Simulation summary

Q: What does DFT-HSE06 give for orthorhombic CoPt3 [Cmmm, No. 65]?
A: The D(E) averaged from about 0.2 eV below to about 0.2 eV above EF is 0.406 states/eV per atom, the electron spin polarization in an energy window around EF is 1.91 % and the largest on-site spin moment is 2.418 μ_B.
As measured, CoPt3 (Cu3Au type, Pm-3m) has an ordered moment of 1.64 μB (for Co, atomically ordered).

Task: estimate the DFT-HSE06 result for orthorhombic Nb8Fe [Fmmm, No. 69] (at p = 2 GPa).
Answer: D(E) averaged from about 0.2 eV below to about 0.2 eV above EF 0.773 states/eV per atom

Task: estimate the PBEsol+SOC result for hexagonal NbCo3B2 [P6/mmm, No. 191].
Answer: D(E) averaged from about 0.2 eV below to about 0.2 eV above EF 0.554 states/eV per atom

Q: What does mTASK give for tetragonal YSc2Pd3 [P4/mmm, No. 123] (at p = 2.5 GPa)?
A: The D(E) averaged from about 0.2 eV below to about 0.2 eV above EF is 0.532 states/eV per atom.